1. rhombohedral RhCsSeS (No. 160): r²SCAN alloy formation enthalpy from the R-3m parent compounds CsRhSe2 and CsRhS2 5.122 meV per atom